{"compound": "Ir-Co-Ag-Al compound IrCo2AgAl4", "space_group": "C2, no. 5", "method": "GGA-PBEsol", "formation energy [eV/atom]": -0.49}
{"compound": "Ba-Y-Pd compound BaYPd4", "space_group": "F-43m, no. 216", "method": "MS2", "remark": "doubtful: it includes the strain energy of another functional's geometry", "formation energy [eV/atom]": -0.57}
{"compound": "CuAlSe2", "space_group": "R3m", "method": "r²SCAN", "formation energy [eV/atom]": -0.66}
{"compound": "Ag-Au-Cu-In compound AgAuCu3In", "space_group": "P-3m1, no. 164", "system": "P-3m1 ordering, 100% unlike pairs", "method": "r2SCAN+D3(BJ)-ATM+SOC", "formation energy [eV/atom]": 0.00}
{"compound": "Cs2ZrBr5Cl", "space_group": "I4mm, no. 107", "method": "GGA-PBEsol", "formation energy [eV/atom]": -1.89}
{"compound": "ZrSnSi4CGe5", "space_group": "R3, no. 146", "method": "GGA-PBEsol", "formation energy [eV/atom]": 0.26}
{"compound": "Fe3Pt", "space_group": "P4/mmm", "method": "AM05", "formation energy [eV/atom]": -0.05}
{"compound": "V5Ge (vanadium germanide)", "space_group": "P-62m, no. 189", "method": "LDA", "remark": "doubtful: it includes the strain energy of another functional's geometry", "formation energy [eV/atom]": 0.01}
{"compound": "Sc-Cu-Zn compound ScCu2Zn", "space_group": "P4/mmm, no. 123", "method": "r²SCAN", "formation energy [eV/atom]": -0.19}
{"compound": "GaAl2As3", "space_group": "P3m1", "method": "HSE", "formation energy [eV/atom]": -0.58}
{"compound": "CuGeSiP3", "space_group": "Cc, no. 9", "method": "GGA-PBEsol", "formation energy [eV/atom]": -0.17}
{"compound": "sanmartinite (ZnWO4)", "observed": "formation enthalpy -293 kcal/mol (298 K)", "method": "GGA-PBEsol", "formation energy [eV/atom]": -2.00}
{"compound": "Ti-Ru-Al compound Ti5Ru6Al", "space_group": "Immm, no. 71", "method": "r²SCAN", "formation energy [eV/atom]": -0.87}
{"compound": "PrNiGe (praseodymium nickel germanide)", "space_group": "P63/mmc, no. 194", "method": "GGA-PBEsol", "formation energy [eV/atom]": -0.70}
{"compound": "AgCoI4", "space_group": "C2", "method": "SOGGA11", "remark": "doubtful: it includes the strain energy of another functional's geometry", "formation energy [eV/atom]": 0.17}
{"compound": "Y2Cu2Ge", "space_group": "Cmmm", "method": "RPA@r2SCAN", "formation energy [eV/atom]": -0.51}
{"compound": "Hf3Zr2NbN6 (hafnium zirconium niobium nitride)", "space_group": "P3m1, no. 156", "method": "GGA-PBEsol", "formation energy [eV/atom]": -1.75}
{"compound": "Rb2BaCd2S4", "space_group": "C2/m", "method": "HSE", "formation energy [eV/atom]": -1.26}
{"compound": "HfSn2S4Se2", "space_group": "C2/m, no. 12", "method": "MS0", "remark": "doubtful: it includes the strain energy of another functional's geometry", "formation energy [eV/atom]": -0.72}
{"compound": "SnY4S7 (tin yttrium sulfide)", "space_group": "P-3m1, no. 164", "method": "r2SCAN+rVV10", "formation energy [eV/atom]": -2.05}
{"compound": "V-Ni compound V4Ni3", "space_group": "P6/mmm, no. 191", "method": "MACE-MPA-0 (machine-learned potential)", "formation energy [eV/atom]": -0.15}
{"compound": "Zn-Ag compound ZnAg7", "space_group": "Fm-3m, no. 225", "method": "GGA-PBEsol", "formation energy [eV/atom]": -0.02}
{"compound": "ordered Sn0.25Ge0.375Si0.375", "space_group": "Amm2, no. 38", "method": "SCAN+rVV10", "formation energy [eV/atom]": 0.12}
{"compound": "Au6Sn5", "space_group": "C2/m", "method": "MACE-MPA-0 (machine-learned potential)", "formation energy [eV/atom]": -0.13}